Q: What does hybrid DFT (HSE06) give for delafossite YCuO2 [R-3m]?
A: The volume is 15.3 Å³/atom.

Task: estimate the r2SCANh result for triclinic CuLi11Nb4O48Te8Zr4 [P1, #1].
Answer: net moment 0.00 μB/atom

Task: estimate the DFT (PBEsol) result for a (001) slab of orthorhombic BNiW [Pnma, #62] (spin-paired calculation).
Answer: surface energy 3.48 J/m2

Task: estimate the DFT (r2SCAN) result for orthorhombic O3PtSr [Pbca, #61].
Answer: energy of formation -1.71 eV/atom

Q: What does DFT (r2SCAN) give for claudetite As2O3?
A: The shear modulus is 10 GPa and the Young's modulus is 25 GPa.
In experiments on As2O3 (amorphous), the shear modulus is 4.5 GPa and the Young's modulus is 11.9 GPa.

Task: estimate the r2SCAN+rVV10 result for tetragonal ordered Ga0.8Al0.2N [P-4m2, #115].
Answer: bulk modulus 203 GPa

Task: estimate the DFT (r2SCAN) result for hexagonal Mg2OsSi [P6_3/mmc, #194].
Answer: volume 16.8 Å³/atom

Q: What does DFT (r2SCAN) give for Ta26C27 [Fm-3m] (no spin)?
A: The volume is 11.3 Å³/atom.